Calculated properties

At the MACE-MPA-0 (machine-learned potential) level, NbYSi4 [I4/mmm, #139] shows an energy of formation of -0.10 eV per atom.
According to PBE+U, CoNa2Se2O8 [C2/c, #15] has an energy of formation of -1.51 eV per atom.